First-principles data

With LDA, we obtain for BiSbTe3 in P2/m an energy of mixing ΔE_mix (reference states: Sb₂Te₃ and Bi₂Te₃, both in space group R3̄m) of 2.350 meV/atom, a shear modulus (VRH average) of 24.67 GPa, a Hill-averaged Young's modulus of 61.48 GPa, an ω_max(Γ) of the simulation cell of 156.3 cm-1 and a Poisson's ratio (Hill) of 0.246.